First-principles data

Task: estimate the GGA-PBEsol result for LaYCo4Au4As4 in Pm (+2% uniaxial strain along [100]).
Answer: longest distance from La to its first shell of neighbours 3.545 Å and mean transverse strain -0.671 %

Q: What does GGA-PBEsol give for MgLa2TiO6 in P21/c (under uniaxial strain of +1.6% in the [100] direction)?
A: The longest distance from La to its first shell of neighbours is 2.795 Å and the mean transverse strain is -0.513 %.